DFT results

Task: estimate the harmonic transition-state theory on RPBE//rev-vdW-DF2 result for decomposition of surface-bound Ru(cyclo-CH2CHCHCHCHCH)(CO)3 to adsorbed Ru(CO)3 and adsorbed cyclo-CH2CHCHCHCHCH on ruthenium (0001) (remark: a ligand is bound by another atom than usual; the saddle is mainly another motion than the bond's breaking).
Answer: log10 of the reverse rate constant in s⁻¹ at 300 °C, per site at unit coverages 4.1